crystal & symmetry & system & theory & remark & isotropic ⁹¹Zr hyperfine coupling a [MHz] \\
\hline
monoclinic ZrO2 & P21/c & Ga on Zr's site next to a vacancy of O, charge -2, spin 1/2, on the O site with 3 Zr at a mean 2.09 Å, about C1 symmetry, nucleus: Zr with 7 O at 2.09 to 2.27 Å, 3.36 Å from the atom with the most spin & HSE06 & hardly checked against measurements for such a metal; much of the isotropic part may be the PAW potential's error; the isotropic part is numerically unsure by about 3 MHz; the orbital term is left out, and may be large; the isotropic part lacks core polarization & 16.4 \\